| Formula | Symmetry | System | Theory | E$_{surf}$ [J m-2] |
|---|---|---|---|---|
| Sr2MgN2 | Ibam | (101) surface, ending in Sr over N | r2SCAN | 0.94 |
| (100)-oriented Ba$_{2}$Sn surface | Pnma, No. 62 | top layer Ba, then Ba | r2SCAN | 0.55 |